With PBEsol, we obtain for the Al2InP2Sb (010) surface (Imm2, #44) (slab thickness = 12.4 Å) an ionization potential (IP) of 4.5 eV. Calculations on Ga_{Ti} in Se4TiZr (P2/m, #10) (1/4 substitution) with r2SCAN yield an average DOS within approximately ±0.4 eV of the Fermi level of 0.236 states/eV per atom. With HSE06, we obtain for a neutral vanadium-on-Sc antisite defect in O4ScV (P2/c, #13) (48 atoms per supercell, pure elements as reference) a formation enthalpy of 3.0 eV. With r2SCAN, we obtain for Ni2Si6Zr (Immm, #71) a volumetric mass density of 4.715 g/cc, an avg. NN distance r_NN of 2.406 Å and a mean bond length at the Zr site for 8-fold coordination of 2.752 Å. With r2SCAN, we obtain for Pb_{In} (site 2 of 6) in Al2In6P7Sb (R3m, #160) (1/18 substitution) a calculated energy separation between the highest filled and lowest empty states of 0.000 eV. Calculations on Co3Rh (P63/mmc, #194) with PBEsol yield a bulk modulus of 224 GPa. Calculations on the (100) surface of SrRuP (P4/nmm) (10.0 Å film) with PBEsol yield a WF of 3.4 eV. With BEEF-vdW, we obtain for CNNi3 (Cmcm, #63) an E_f of 0.5 eV atom⁻¹. Calculations on the Ir2PdSi2 (100) surface (P4/mbm, #127) (slab thickness = 7.0 Å) with LDA yield a WF of 5.3 eV. With r2SCAN, we obtain for the FeLiNbSn (110) surface (F-43m, #216) (slab thickness = 6.5 Å) a net magnetic moment μ of 0.2 μB per atom. With HSE12, we obtain for a film, in (010) orientation, of Ag5Au6Sn (t_film ≈ 9 Å, surface ∥ parent {11-20}_hex) an average DOS within approximately ±0.2 eV of the Fermi level of 0.243 states/eV per atom. Calculations on a neutral Ta vacancy (site 1 of 2) in Ta3V2C5 (R-3m) (40-atom cell, from the pure elements) with r2SCAN+D3(BJ) yield a formation enthalpy of 4.2 eV. Calculations on Hg_{Zn} in In5Zn2Zr4 (P2/m, #10) (with 16.7% mercury) with r2SCAN yield an average DOS within approximately ±0.4 eV of the Fermi level of 0.424 states/eV per atom. Calculations on the Br2CaHg (11-20) surface (R-3m, #166) (slab thickness = 6.2 Å) with HSE12s+SOC yield an ionization potential (IP) of 5.6 eV. Calculations on neutral V_{S} (site 4 of 4) in CdS6Te2Zn7 (Cm, #8) (32 atoms per supercell, pure elements as reference) with PBEsol yield a formation enthalpy of 3.8 eV. Calculations on Na4NpO5 (I4/m, #87) with r2SCAN yield a highest spin moment of any atom of 1.262 μB. Calculations on neutral V_{Ti} in AlCuTi (I4mm, #107) (27-site supercell) with HISS yield an average DOS within approximately ±0.4 eV of the Fermi level of 0.409 states/eV per atom. Calculations on ScVO3 (Pnma) with WC (remark: doubtful: it includes the strain energy of another functional's geometry) yield an E_f of -3.1 eV atom⁻¹. Calculations on Hf_{Bi} in BBiO3 (P21/c, #14) (1/8 substitution) with DSH (remark: doubtful) yield a calculated max. energy gap near E_F of 2.632 eV. Calculations on Sr_{Mg} in As4BeMgSn2 (I-4, #82) (1/4 substitution) with HSE06 (remark: doubtful: it includes the strain energy of another functional's geometry) yield a ΔE_sub of 0.7 eV. With HSE06, we obtain for BaTiAs2O8 (C2/m) a length of lattice vector a of 8.473 Å, a b-axis lattice constant of 5.430 Å and a c lattice constant of 7.847 Å. With r2SCAN, we obtain for the GdPPt (11-20) surface (P-6m2, #187) (slab thickness = 10.3 Å) a net magnetic moment μ of 2.4 μB per atom. With r2SCAN, we obtain for the Ga3Nb2Pt (10-10) surface (P63/mmc, #194) (slab thickness = 4.5 Å) an avg. NN distance r_NN of 2.549 Å, a geometric slab thickness excluding atomic radii of 3.282 Å and a smallest interatomic separation of 2.485 Å. With PBEsol, we obtain for Mg_{Cd} in As2CdSn2 (R-3m, #166) (with 25% magnesium) an average DOS within approximately ±0.4 eV of the Fermi level of 0.280 states/eV per atom.